Calculated properties

formula & case & functional & shortest H–Ir bond length between adsorbate and surface [Å] \\
\hline
H adatom on Ir(211) at an initial EtCp coverage of 2.2 nm⁻² & 1.82 nm² cell & rev-vdW-DF2 & 1.61 \\